Computed values

compound	system	functional	remark	electron affinity (EA) [eV]
SnGeBi4Te8	sheet, +2% uniaxial strain along a shortest lattice vector, other dimensions held	GGA-PBEsol	-	4.48
As1 Bi3 Se3 Te3	2D form	r2SCAN meta-GGA	doubtful	4.70
GaN	sheet	PBEsol+D3	-	3.38
InGaS2	sheet, +3% biaxial strain in its plane	GGA-PBEsol	doubtful	4.88
ZrSe2	sheet, -2.4% uniaxial strain along a shortest lattice vector	GGA-PBEsol	-	5.27
NaNbCl₆ (sodium hexachloroniobate)	2D form	r2SCAN+D3(BJ)-ATM	-	5.38
Ba5 O6 Sn1	2D form	GGA-PBE	doubtful	0.91
As4S3Se3	sheet	TPSS	doubtful	4.69